| crystal | symmetry | theory | remark | result |
|---|---|---|---|---|
| Hg2SnGeSb4 | I-4 | PBEsol | without LO-TO splitting | maximum zone-center phonon frequency (no LO-TO splitting) 203 1/cm |
| MgHgS2 | P3m1, no. 156 | PET-OMAD-S (machine-learned potential) | - | heat of formation -0.80 eV/atom |
| Te4Sb3AsBr4 | Cm, no. 8 | SCAN+rVV10 | - | heat of formation -0.40 eV/atom |
| In2BP3 | I-4m2 | PBEsol | - | B0 86 GPa |